{"compound": "Sn2GeS3", "space_group": "Pnma", "system": "(100) surface, against: TiO2", "method": "r²SCAN+rVV10", "remark": "about 0.4 eV less on a face of like energy", "E_vac − E_VBM (semilocal DFT) [eV]": 4.88, "CBM depth below vacuum (semi-local functional) [eV]": 4.01}
{"compound": "VNH3O2F", "space_group": "Pc, monoclinic", "method": "r²SCAN+D4", "calculated VBM–CBM gap [eV]": 2.40}
{"compound": "ZrZnCs2Se4", "space_group": "Fddd, orthorhombic", "method": "DFT-HSE06", "calculated VBM–CBM gap [eV]": 3.45}
{"compound": "Hg6Si2O7", "space_group": "C2/m, monoclinic", "expt.": "density 9.4 g/cm³ (edgarbaileyite, directly measured)", "method": "DFT-r2SCAN", "volumetric mass density [g/cm3]": 8.89, "E_compound − E_competing phases [meV per atom]": -38, "cohesive energy [eV atom⁻¹]": 3.52}
{"compound": "diaspore (AlO2H)", "method": "DFT-HSE06", "calculated E_g (direct) [eV]": 7.74}
{"compound": "BeZnS2", "space_group": "P41212, tetragonal", "method": "DFT-r2SCAN", "incompressibility [GPa]": 80}
{"compound": "Hf4Sc6RbCsN12", "space_group": "P2/m, monoclinic", "method": "DFT-PBEsol", "total magnetic moment per atom [μB per atom]": 0.00}
{"compound": "Pb3Ru3O10", "space_group": "Imm2", "method": "DFT-r2SCAN", "volumetric mass density [g/cm3]": 8.75, "E_compound − E_competing phases [meV per atom]": -4, "cohesive energy [eV atom⁻¹]": 4.73, "density of states at the Fermi level [per eV per atom]": 0.26}
{"compound": "LiRhAl2", "space_group": "Fm-3m", "method": "RPA on RPBE's orbitals, for r²SCAN's lowest face", "surface energy γ (RPA) [J/m²]": 1.46}
{"compound": "La5NSe4", "space_group": "C2/m, monoclinic", "method": "DFT-r2SCAN", "volumetric mass density [g/cm3]": 6.43, "E_compound − E_competing phases [meV per atom]": 42, "cohesive energy [eV atom⁻¹]": 5.53, "density of states at the Fermi level [per eV per atom]": 0.45}
{"compound": "Sc7SrAs4S4", "space_group": "Pmmm, orthorhombic", "method": "DFT-r2SCAN", "formation energy from the elements [eV atom⁻¹]": -1.89}
{"compound": "HfGe7Si4Se24", "space_group": "P1", "system": "(001) surface", "method": "r²SCAN+rVV10", "surface energy per unit area [J/m²]": 0.55}
{"compound": "Re4ThBaSi4C2", "space_group": "P4/mmm, tetragonal", "method": "DFT-r2SCAN", "volumetric mass density [g/cm3]": 10.67, "cohesive energy [eV atom⁻¹]": 6.30, "density of states at the Fermi level [per eV per atom]": 0.515}
{"compound": "TlCaPb2SnV3O12", "space_group": "P-1", "system": "(001) surface", "method": "DFT-r2SCAN", "surface energy per unit area [J/m²]": 0.34}
{"compound": "CuBa10B5N12 (100)", "space_group": "P42/m, tetragonal", "method": "DFT-r2SCAN", "remark": "perhaps lowered by a distortion", "surface energy per unit area [J/m²]": 0.80}
{"compound": "MoNb3N6", "space_group": "Pmc21, orthorhombic", "method": "DFT-r2SCAN", "total magnetic moment per atom [μB per atom]": 0.00}